Computed values

Compound & Symmetry & Theory & Result \\
\hline
Ta12Sn3As & #47 & DFT-r2SCAN & mean interband ε″ (800–2500 nm) 35 \\
TaNiB & #11 & DFT-r2SCAN & absorptive part of the interband relative permittivity at 0.5 eV 39; absorptive part of the interband relative permittivity at 0.75 eV 28; absorptive part of the interband relative permittivity at 1 eV 27; absorptive part of the interband relative permittivity at 1.25 eV 26; absorptive part of the interband relative permittivity at 1.5 eV 29; absorptive part of the interband relative permittivity at 2 eV 26 \\
Sc2ZrB6 & #191 & DFT-r2SCAN & formation energy per atom -0.96 eV/atom \\
Au2SiTe4 & #121 & r²SCAN+rVV10 & average volume of gold atoms by Bader partitioning 27.5 Å³; average volume of silicon atoms by Bader partitioning 17.0 Å³; average volume of tellurium atoms by Bader partitioning 33.4 Å³ \\